Computed values

NbScB2 [Pmn21], V(Sc)^{0} center, vs. pure elements, 32 atoms/cell by GGA-PBE -> energy of formation 3.8 eV
Ge5Si3 [Pmm2], neutral Si interstitial, 32-atom cell, Si-rich by PET-MAD-S 1.6 (machine-learned potential) -> energy of formation 3.9 eV
Ge13Si [R3m], V(Ge)^{0} center (site 2 of 13), 42-atom supercell, Ge-rich conditions by GGA-PBEsol (remark: doubtful) -> energy of formation 2.1 eV
PdFeSi4 [R-3m], V(Fe)^{0} center, vs. pure elements, 24 atoms/cell by r²SCAN -> energy of formation 1.3 eV
Al5Ni2 [P63/mmc], N(i)^{0} center, 28-atom supercell, Ni-rich conditions by GGA-PBEsol -> energy of formation -0.5 eV
O1-lithium titanium disulfide, V(S)^{0} center, vs. pure elements, 36 atoms/cell by GGA-PBEsol -> energy of formation 3.2 eV
Si2GeO6 [C2], V(Ge)^{0} center, vs. pure elements, 36 atoms/cell by GGA-PBE (remark: doubtful: it includes the strain energy of another functional's geometry) -> energy of formation 12.2 eV
AlB2As2P [P3m1], B(P)^{0} center (site 1 of 2), vs. pure elements, 48 atoms/cell by PET-MAD-S 1.6 (machine-learned potential) -> energy of formation 3.3 eV